At the r2SCAN on r2SCAN+rVV10 geometries level, a surface Mo atom (bonded to 10 Mo, and to Cl and Ta of the adsorbate; 0.1 Å above the adsorbate-free surface's top heavy atom; one of 4 alike) beside reacted TaCl5 (split into Cl3Ta (on Mo) and 2 × Cl (on Mo)) on bare Mo(110) (coverage 0.89 per nm²) (remark: other products may be lower) shows a Mo Bader charge (ground state) of 0.09 e, a final-state partial charge on Mo from Bader analysis, including the charge of the core hole of -0.36 e and a difference between the highest and lowest initial-state Mo 3d5/2 shifts of like atoms of 0.28 eV.